Simulation summary

Compound, Symmetry, Case, Functional, Remark, Result
wolfram (W), Im-3m, "periodically ordered alloy containing 1 Se_W per 16 W lattice sites, W15Se (Pm-3m), neutral cell, [100] uniaxial tension with lateral and shear stresses relaxed", r2SCAN, -, E_strain at tensile strain ε = 15% 251.7 meV per atom; E_strain at tensile strain ε = 16.2% 281.3 meV per atom; E_strain at tensile strain ε = 17.5% 309.6 meV per atom
near-interface V_O at the 4H-SiC(1-100)/SiO2 interface, -, "0.4 Å into the amorphous SiO2 from interface 1, at a site bonded to 2 Si, Fermi level at the VBM of 4H-SiC, against O2 molecules", r2SCAN, one site in one model; not checked against measurements, defect formation energy in charge state +2 5.50 eV; defect formation energy in charge state +1 5.68 eV; defect formation energy in charge state 0 5.49 eV
gaseous AlMe2(tBu), -, name: (tert-butyl)dimethylaluminium, binary-encounter-Bethe (BEB) theory on G0W0 levels//ωB97X-D3(BJ), this method missed its lab check, maximum total ionisation cross section by electron impact 22.1 Å²
cyclo[CH2CH2CHCHCH] adsorbed on Al-terminated Ni2Al3(10-11), -, -, rev-vdW-DF2, -, adsorbate net charge from Bader charge analysis -1.95 e; ΔΦ_ads at an area of 1.21 nm² per adsorbate 0.10 eV; highest harmonic vibrational frequency of the adsorbate 2959 1/cm
isolated Pt adatom on clean m-ZrO2(-111), -, -, HSE06+D3(BJ)//r²SCAN+rVV10, "the same calculation in r2SCAN+rVV10 missed its lab check on metal adatoms; the adatom is metastable, as it's lower once it enters or rearranges the surface", energy change on adsorbing an isolated atom on the surface (negative if bound) -3.008 eV
amorphous GaZnO_x (Ga/Zn = 5/1), -, "Ga atom (neighbours O at 1.86, 1.93 and 1.99 Å; nearest metal Ga at 2.94 Å; 3.07 Å from the defect) with the most spin in its sphere at an O vacancy holding one H (charge 0; as H on metal; the missing O was bonded to 2 Ga and 1 Zn; nearest metals Ga at 1.6 Å, Zn at 2.1 Å, Ga at 2.8 Å, Ga at 3.1 Å and Ga at 3.2 Å)", LAK on r²SCAN geometries, not checked against measurements; a learned potential made the glass; the isotropic part lacks core polarization; this form is never the stable one in HSE06, isotropic ⁶⁹Ga hyperfine interaction A_iso 4101 MHz; ⁶⁹Ga principal HFCC (smallest in magnitude) 4035 MHz; principal value of A(⁶⁹Ga) with the second-largest magnitude 4037 MHz; largest-magnitude principal value of the ⁶⁹Ga hyperfine tensor 4231 MHz
amorphous In-Ga-Zn oxide (In:Ga:Zn = 5:1:3), -, "O atom (bonded to 2 In and 2 Zn; 2.40 Å from the defect) at an O vacancy (charge +2; the missing O was bonded to 3 In and 1 Zn; nearest metals Zn at 2.2 Å, In at 2.4 Å, In at 2.5 Å, In at 2.6 Å and In at 3.0 Å)", HSE06 on r²SCAN geometries, such values missed their lab check; a learned potential made the glass, ¹⁷O quadrupolar coupling constant C_Q -1.88 MHz
gas-phase insertion reaction of SiHCl with AlH(CH3)2 giving Al(SiH2Cl)(CH3)2, -, -, PBE0-D3(BJ)//ωB97X-D3(BJ), -, heat of reaction ΔH at 298 K -206.6 kJ/mol
"β-Si3N4(0001) (Cl: 6.0 nm⁻², NH: 6.0 nm⁻²)", -, "etch step (*N)2(*NH)SiCl + HF(g) + H2O(g) → (*N)2SiClF + *NH2 + H2O(g) (HF breaking the Si-N back bond (to *NH), with H2O as the proton's relay), 1.50 nm² supercell", RPBE//r²SCAN+rVV10, r2SCAN+rVV10 missed its lab check on barriers; a lower path may exist; the path runs on past a lower adduct, intrinsic activation barrier (referenced to the adsorbed reactants) 3.04 eV; ΔETS vs. isolated reactants 2.79 eV; back-reaction barrier from an intermediate 1.66 eV
cyclo[C(CH3)(NCH3)N(CH3)Si] adsorbed on Ni/Si-terminated NiSi(010) (axes b < a < c), -, -, rev-vdW-DF2, "a bond is so stretched that an adsorbate may be little more than its pieces; some starts fell apart, so it may be short-lived", silicon–nitrogen bond length in the adsorbate 1.73 angstrom
α-cristobalite SiO2(101) surface with 4.9 single silanol groups/nm², -, "reaction O-Sn(tBu)(NMe2)2* + H2O → O-Sn(tBu)(NMe2)(OH)* + HNMe2 (co-reactant's ligand exchange; following O-H* + Sn(tBu)(NMe2)3 → O-Sn(tBu)(NMe2)2* + HNMe2; the grafted Sn is bonded to one O of the surface), 1.63 nm² surface cell", r²SCAN+rVV10, -, highest occupied level of the slab relative to the vacuum level before the reaction -5.40 eV; slab LUMO energy relative to vacuum before the reaction step -1.45 eV; change in outward electric dipole moment per cell on forming the activated complex from the unreacted surface 0.00 e Å
missing O atom near the interface of amorphous ZrO2 with amorphous Al2O3, -, "at a depth of 5.2 Å in amorphous Al2O3 from interface 1, 3-fold coordinated by Al", HISS, one site in one model; a nearby site is lower; a lower state of another sort isn't counted; a lower structure may be missing; the same calculation in HSE06 missed its lab check, defect effective U parameter centered on charge state +1 -0.45 eV
hafnium(IV) carbide (HfC), Fm-3m, platinum diffusing interstitially, r2SCAN, not checked against measurements, "migration energy for three-dimensional diffusion 2.54 eV; solution energy at the highest saddle point, relative to bulk Pt 9.58 eV; relative energy of the true interstitial configuration, referenced to the most stable configuration with the atom on a host site 2.04 eV; interstitial migration energy Em along a path that never takes a substitutional site 0.50 eV"
amorphous InZnO_x (In/Zn = 5/1), -, "In atom (with a share of the trapped electrons; neighbours O at 2.05, 2.19 and 2.34 Å; nearest metal In at 2.97 Å; 2.4 Å from the defect) at interstitial H (charge -1; as a hydroxyl; nearest metals Zn at 2.2 Å, In at 2.4 Å, In at 2.5 Å, In at 2.7 Å and In at 3.1 Å)", r2SCAN, "such values missed their lab check, which had only other elements; a learned potential made the glass; the structure isn't a minimum in HSE06; it may ionize in a larger cell; metals trap two of the electrons, and in HSE06 such forms are almost never as stable as charge +1; includes a lasting rearrangement of the glass", C_Q(¹¹⁵In) -402 MHz; electric-field-gradient (EFG) asymmetry η 0.49
clean AlN(10-10), -, "surface Al atom (bonded to 3 N, and to Cl of the adsorbate; 0.1 Å above the adsorbate-free surface's top heavy atom; one of 5 alike) beside reacted TaCl5 (split into Cl4Ta (on Al and N) and Cl (on Al)), adsorbate coverage of 1.08 per nm²", HSE06 ΔSCF on r²SCAN+rVV10 geometries, "its lab check passed, but had no case like this; its calibration, in a metal, may not carry over; other products may be lower", "Al 2p3/2 binding energy (referenced to the vacuum level of the adsorbate-free surface, calibrated to one measured line) 78.53 eV"
amorphous In-Ga-Zn oxide (In:Ga:Zn = 1:4:1), -, "Ga atom (neighbours O at 1.86, 1.96, 2.01 and 2.03 Å; H at 1.57 Å; nearest metal Ga at 2.90 Å; 1.57 Å from the defect) at an O vacancy with one H 2.6 Å away (charge -1; as H on metal; the missing O was bonded to 1 In and 2 Ga; the metals nearest to the vacant site are Ga at 1.4 Å, In at 1.9 Å, Ga at 2.1 Å, Zn at 3.1 Å and Ga at 3.4 Å)", HSE06 ΔSCF on r²SCAN geometries, "not checked against measurements; a learned potential made the glass; metals trap two of the electrons, and in HSE06 such forms are almost never as stable as charge +1; without the cell's charged background, about 0.2 eV higher per unit of positive charge", Ga 2p XPS binding energy shift vs. the mean over Ga atoms in the defect-free film -0.79 eV